Calculated properties

formula	space group	case	theory	result
Sr2AgBi	P4/mmm	initial symmetry P4/mmm, configuration 1	PBEsol	frequency of the lowest Γ-point optical mode (negative values denote imaginary frequencies) 60.85 cm^-1
NaBeAs	P6_3/mmc	-	r2SCAN	frequency of the lowest Γ-point optical mode (negative values denote imaginary frequencies) 68.29 cm^-1; direction-averaged optical dielectric constant 7.073; n∞ (orientational average) 2.659
Rb3KIn4Bi4H4	R3m	-	PET-OMAD-S (machine-learned potential)	frequency of the lowest Γ-point optical mode (negative values denote imaginary frequencies) 28.87 cm^-1
ScHfAs	P4/nmm	-	PBEsol	frequency of the lowest Γ-point optical mode (negative values denote imaginary frequencies) 115.3 cm^-1
Lu2FeO4	I4/mmm	-	SevenNet-l3i5 (machine-learned potential)	frequency of the lowest Γ-point optical mode (negative values denote imaginary frequencies) -170.3 cm^-1
Cu2Co8In5Ga	I4/mmm	-	SevenNet-0 (machine-learned potential)	frequency of the lowest Γ-point optical mode (negative values denote imaginary frequencies) -73.59 cm^-1
Hf4MoSi3C8	P3m1	-	PET-OMat-S (machine-learned potential)	frequency of the lowest Γ-point optical mode (negative values denote imaginary frequencies) 15.80 cm^-1
Cu2HfP2	P-3m1	-1% biaxial strain parallel to (0001)	PET-OMAD-S (machine-learned potential)	frequency of the lowest Γ-point optical mode (negative values denote imaginary frequencies) 109.5 cm^-1
Na2MgBr2Cl2	I4/mmm	-	PET-MAD-S 1.6 (machine-learned potential)	frequency of the lowest Γ-point optical mode (negative values denote imaginary frequencies) -62.84 cm^-1
NbRh2Fe	P4/mmm	-	rVV10	frequency of the lowest Γ-point optical mode (negative values denote imaginary frequencies) 123.0 cm^-1
BaSrCa2Zn4Ge4	C2/m	-	PET-MAD-S 1.6 (machine-learned potential)	frequency of the lowest Γ-point optical mode (negative values denote imaginary frequencies) 71.61 cm^-1
Fe5Zn	Cmmm	-	MACE-MPA-0 (machine-learned potential)	frequency of the lowest Γ-point optical mode (negative values denote imaginary frequencies) 96.53 cm^-1
AuCuNiSn	Ama2	-	PET-OMat-S (machine-learned potential)	frequency of the lowest Γ-point optical mode (negative values denote imaginary frequencies) 35.36 cm^-1
Na2Al2SeS3	C2	-	PBEsol	frequency of the lowest Γ-point optical mode (negative values denote imaginary frequencies) 78.49 cm^-1; direction-averaged optical dielectric constant 4.348; n∞ (orientational average) 2.085
CdHg3S3Te	R3m	-	Stillinger-Weber (force field)	frequency of the lowest Γ-point optical mode (negative values denote imaginary frequencies) 67.80 cm^-1
Gd2Ag2In	P4/mbm	-	HSE06	frequency of the lowest Γ-point optical mode (negative values denote imaginary frequencies) 50.13 cm^-1
Ni2AuAgSn4	P2/m	-	PBEsol	frequency of the lowest Γ-point optical mode (negative values denote imaginary frequencies) 55.13 cm^-1
C6H6BrN	P2_1/m	P = 3 GPa	rVV10	frequency of the lowest Γ-point optical mode (negative values denote imaginary frequencies) 32.99 cm^-1
In3BP4	R3m	-	GFN1-xTB (tight binding)	frequency of the lowest Γ-point optical mode (negative values denote imaginary frequencies) 31.67 cm^-1
C11H12FIN4O3	P1	at 1 GPa	MACE-MPA-0+D3(BJ) (machine-learned potential)	frequency of the lowest Γ-point optical mode (negative values denote imaginary frequencies) 54.34 cm^-1
TiSi	Cmmm	-	PET-OMat-S (machine-learned potential)	frequency of the lowest Γ-point optical mode (negative values denote imaginary frequencies) 143.6 cm^-1
Ba4PdCuZn2	P-6m2	-	r2SCAN+D3(BJ)	frequency of the lowest Γ-point optical mode (negative values denote imaginary frequencies) 11.81 cm^-1
BaCeMn2O6	P4/mmm	-	MACE-MPA-0 (machine-learned potential)	frequency of the lowest Γ-point optical mode (negative values denote imaginary frequencies) -72.44 cm^-1
MgSc2Fe	P4/mmm	+2% equibiaxial strain in (001), other strain components zero	r2SCAN	frequency of the lowest Γ-point optical mode (negative values denote imaginary frequencies) 133.4 cm^-1